DFT results

With HSE06, we obtain for an O-on-S substitution in wurtzite cadmium sulfide in P63mc, #186 (with the pure elements as reservoirs) (remark: not checked against measurements) a midgap formation energy of -0.20 eV, an energetically most favorable charge state, Fermi level halfway between VBM and CBM of 0.00 e and a defect formation energy of the 0 charge state for E_F at the valence band edge of -0.20 eV.

Calculations on Gd on C's site in 4H-SiC in P63mc (on the 2a site with 4 Si neighbours at a mean 1.89 Å, with the pure elements as reservoirs) with rev-vdW-DF2 with HSE06 band edges (remark: not converged with the cell's size; the guest's 4f shell is frozen; not checked against measurements) yield a midgap formation energy of 9.41 eV and an energetically most favorable charge state, Fermi level halfway between VBM and CBM of 2 e.

With HSE06, we obtain for a Si-on-Al substitution in ordered In0.125Al0.875N in Cm, #8 (an ordered alloy, on the 4b site with 4 N neighbours at a mean 1.89 Å, with the pure elements as reservoirs) (remark: not checked against measurements) a midgap formation energy of 0.26 eV, an energetically most favorable charge state, Fermi level halfway between VBM and CBM of 1 e and a defect formation energy of the +1 charge state for E_F at the valence band edge of -2.01 eV.

Calculations on interstitial Fe in tetragonal zirconia (with the pure elements as reservoirs) with rev-vdW-DF2 with HSE06 band edges (remark: a lower state may be missing; not checked against measurements) yield a midgap formation energy of 2.08 eV and an energetically most favorable charge state, Fermi level halfway between VBM and CBM of 2 e.

Calculations on N on P's site in zinc-blende BP in F-43m (with the pure elements as reservoirs) with r2SCAN with HSE06 band edges (remark: not checked against measurements) yield a midgap formation energy of 1.42 eV and an energetically most favorable charge state, Fermi level halfway between VBM and CBM of 0.00 e.

With rev-vdW-DF2 with HSE06 band edges, we obtain for a Pt-on-Al substitution in α-alumina (with the pure elements as reservoirs) (remark: not checked against measurements) a midgap formation energy of 9.03 eV and an energetically most favorable charge state, Fermi level halfway between VBM and CBM of 1 e.

With rev-vdW-DF2 with HSE06 band edges, we obtain for a Zr-on-Ti substitution in cubic perovskite strontium titanate (with the pure elements as reservoirs) (remark: not checked against measurements) a midgap formation energy of -0.21 eV and an energetically most favorable charge state, Fermi level halfway between VBM and CBM of 0.00 e.

Calculations on a Co-on-Zn substitution in zinc telluride in F-43m, #216 (with the pure elements as reservoirs) with HSE06 (remark: a hybrid suits this metal reservoir poorly; not checked against measurements) yield a midgap formation energy of 0.28 eV, an energetically most favorable charge state, Fermi level halfway between VBM and CBM of 0.00 e, a defect formation energy of the 0 charge state for E_F at the valence band edge of 0.28 eV and a defect formation energy of the -1 charge state for E_F at the valence band edge of 1.85 eV.

With r2SCAN with HSE06 band edges, we obtain for a B-on-O substitution in ferroelectric orthorhombic hafnium oxide (on the 4a site with 3 Hf + 1 O neighbours at a mean 2.21 Å, with the pure elements as reservoirs) (remark: an unsure finite-size correction; not checked against measurements) a midgap formation energy of 6.41 eV and an energetically most favorable charge state, Fermi level halfway between VBM and CBM of 5 e.

Calculations on a Si-on-Sb substitution in B3 aluminum antimonide (with the pure elements as reservoirs) with HSE06 (remark: not checked against measurements) yield a midgap formation energy of 0.81 eV, an energetically most favorable charge state, Fermi level halfway between VBM and CBM of -1 e and a defect formation energy of the -1 charge state for E_F at the valence band edge of 1.69 eV.

Calculations on interstitial Al in c-boron nitride (with the pure elements as reservoirs) with rev-vdW-DF2 with HSE06 band edges (remark: a lower state may be missing; the guest may have taken a host atom's site; not checked against measurements) yield a midgap formation energy of 12.05 eV and an energetically most favorable charge state, Fermi level halfway between VBM and CBM of 1 e.

With r2SCAN with HSE06 band edges, we obtain for a Nb-on-Al substitution in wurtzite aluminum nitride in P63mc, #186 (with the pure elements as reservoirs) (remark: not checked against measurements) a midgap formation energy of 3.10 eV and an energetically most favorable charge state, Fermi level halfway between VBM and CBM of 2 e.